{"formula": "K4InBr5", "sg": "I4/m", "case": "(001) surface plane, 9.8 Å film", "xc": "HSE06 hybrid DFT", "computed Eg^dir [eV]": 3.995}